With r2SCAN meta-GGA, we obtain for an O atom (neighbours Ga at 1.89 Å (which has 4 O), Ga at 2.04 Å (5 O), Zn at 2.08 Å (4 O), Zn at 2.16 Å (4 O); 3.71 Å from the defect) at an O vacancy (charge +2; the missing O was bonded to 1 Ga and 2 Zn; nearest metals Zn at 2.3 Å, Zn at 3.0 Å, Ga at 3.4 Å, Zn at 3.5 Å and Ga at 3.6 Å) in amorphous InGaZnO4 (remark: such values missed their lab check; a learned potential made the glass; includes a lasting rearrangement of the glass; the sign means little, as η is near 1) a quadrupole coupling C_Q of ¹⁷O of 2.69 MHz and a field-gradient asymmetry η of 0.87.